Calculated properties

compound & space group & case & functional & result \\
\hline
PtTe5 & P2/m & shear strain of +2.25% between the [010] and [100] directions & rMS-RPBEl & density of states within about 0.2 eV of the Fermi energy 0.270 states/eV per atom; ΔE vs. the undeformed cell 1.493 meV/atom; shear stress 0.752 GPa \\
Zr2TiCu & P4/mmm & - & DFT-PBEsol & stiffness matrix element C13 102.2 GPa; stiffness matrix element C33 153.6 GPa; stiffness matrix element C44 67.83 GPa; Voigt-Reuss-Hill Poisson ratio ν_VRH 0.324; longitudinal wave speed cL in a polycrystal 5.164 km/s; polycrystalline transverse sound velocity 2.634 km/s \\